Calculations on rhombohedral sodium metaniobate (space group R3c, no. 161) with r²SCAN yield a calculated bandgap energy of 3.32 eV. As measured, NaNbO3 (Pbcm) has a band gap of 3.4 eV (approximate typical value).